Simulation summary

We ran r²SCAN on HSE06 geometries on platinum at the hafnium position in hafnium zirconate (space group Pc, #7) (polar orthorhombic phase, Hf and Zr in alternate (001) planes, charge +1, spin 1/2, about C1 symmetry, nucleus: O with 1 Pt at 1.97 Å and 2 Zr at 2.06 to 2.22 Å, 2.91 Å from the atom with the most spin) and found that its ¹⁷O quadrupolar coupling constant C_Q is -7.96 MHz and its net spin within the atom's Voronoi cell is 0.042 electrons. We ran HSE06 on the W adatom on freestanding monolayer 2H-WS2 under 4% biaxial tensile strain (remark: the adatom has sunk in, nearly as a split interstitial; the same atoms are lower as another defect; such values missed their lab check) and found that its (0/-) thermodynamic transition level above the valence band edge is 1.46 eV, its (0/-) thermodynamic transition level below the conduction band edge is -0.08 eV and its (0/-1) transition level referenced to vacuum is -4.43 eV. When the reaction 5 Ti(CH3CH(CH3)O)4(g) + 3 SiCl4(g) → Ti5Si3(s) + 20 CH3C(CH3)O(g) + 4 H2(g) + 12 HCl(g) is calculated with rev-vdW-DF2 (remark: this method missed its lab check, putting depositions too far uphill), the electronic energy of reaction is 38.79 eV, the thermodynamic driving force as ΔG of reaction at 200 °C, each gas at 1 bar is 14.13 eV, the thermodynamic driving force as ΔG of reaction at 300 °C, each gas at 1 bar is 9.71 eV and the thermodynamic driving force as ΔG of reaction at 400 °C, each gas at 1 bar is 5.31 eV. When a Zn atom (bonded to 5 O; 3.63 Å from the defect) at an O vacancy holding one H (charge -1; as H on metal; the missing O was bonded to 1 In and 3 Zn; nearest metals Zn at 2.0 Å, Zn at 2.2 Å, In at 2.2 Å, Zn at 2.4 Å and Zn at 3.2 Å) in amorphous oxide with a metal composition of In:Ga:Zn = 2:1:3 is calculated with LAK on r²SCAN geometries (remark: such values missed their lab check; a learned potential made the glass; it may ionize in a larger cell; metals trap two of the electrons, and in HSE06 such forms are almost never as stable as charge +1), the C_Q(⁶⁷Zn) is -33.6 MHz.